Within rev-vdW-DF2, the rhodium aluminum sulfide RhAl3S6 (space group R-3) is found to have an electron band mass of 0.66 mₑ.
Within DFT-PBEsol, the neutral N vacancy (site 6 of 8) in indium gallium aluminum nitride In6GaAlN8 (space group Pm) (periodic cell with 32 atoms) (remark: doubtful) is found to have a total spin magnetic moment of the cell of 0.294 μB and a largest single-site spin moment (m_max) of 0.012 μB.
Within SCAN+rVV10, HfTiVTa2C5 (space group Pm) (remark: doubtful: it includes the strain energy of another functional's geometry) is found to have a formation enthalpy of -0.8 eV/atom.
Au at the Pd position in intermetallic Sr2Pd (space group I4/mmm) (sublattice concentration 1/9) was studied in DFT-HSE06, where its density of states N(E) averaged over approximately EF ± 0.4 eV equals 0.542 states/eV per atom.
The (1 1 0) surface plane of palladium zinc antimonide Pd8Zn2Sb (space group C2/m) (d_slab = 3.9 Å) was studied in DFT-PBEsol (remark: doubtful), where its density of states N(E) averaged over approximately EF ± 0.2 eV equals 0.532 states/eV per atom.
intermetallic Ti2PdCu2Zn2 (space group R-3m) was studied in DFT-r2SCAN, where its elastic stiffness constant C13 equals 73.14 GPa, its elastic stiffness constant C33 equals 224.7 GPa, its elastic stiffness constant C44 equals 43.13 GPa, its largest single-site spin moment (m_max) equals 0.484 μB, its Poisson's ratio from the Hill-averaged bulk and shear moduli equals 0.343 and its longitudinal acoustic velocity (polycrystalline average) equals 5.106 km s⁻¹.
Within PET-MAD-S 1.6 (machine-learned potential), the (1 1 0) intermetallic LuAu4 surface (space group I4/m) (d_slab = 14.1 Å) is found to have a γ_surf of 1.1 J m⁻².
Mn at the Ge position in GeS2 (space group I-42d) (sublattice concentration 1/10) was studied in DFT-PBEsol, where its total spin magnetic moment of the cell equals 3 μB and its largest single-site spin moment (m_max) equals 2.566 μB.